Simulation summary

HLE17 run on PbZrBaO5 in No. 15 finished: onset of strong absorption (10 per μm) = 2.360 eV, reflectance at 589 nm = 18.81 %, refractive index at 589 nm = 2.521, extinction coefficient at 589 nm = 0.152, refractive index at 193 nm = 1.320, extinction coefficient at 193 nm = 0.752
PBEsol+DMFT run on VMgO2 in No. 12 finished: largest lasting moment of a d shell in the paramagnet = 2.859 μB, largest instantaneous moment of a d shell = 2.946 μB
PET-MAD-S 1.6 (machine-learned potential) run on LiAlSe2 in Pmm2 finished: energy relative to the I-42d order = 21.42 meV/atom
MACE-MPA-0 (machine-learned potential) run on trimanganese silicide in No. 225 finished: formation energy = -0.3 eV per atom; vs measured: formation enthalpy = -103 kJ/mol, or -0.268 eV/atom (298 K)
PBEsol run on PdRbCsC2 in No. 156 finished: elastic constant C33 = 235.9 GPa, elastic constant C44 = 4.36 GPa, Poisson's ratio (Hill average) = 0.324
r²SCAN+rVV10 run on NiPtCo4 in No. 187 finished: formation energy = 0.0 eV per atom
r2SCAN run on GaInCu2Pt4 in No. 139 finished: density of states within about 0.2 eV of the Fermi level = 0.228 states/eV per atom
optB88-vdW run on Cu2Sb-type manganese aluminum germanide, +0.5% [100] uniaxial strain finished: magnetic moment = 0.6 μB per atom; vs measured: unstrained MnAlGe (Cu2Sb type, P4/nmm): saturation moment per atom = 0.567 μB (spontaneous moment)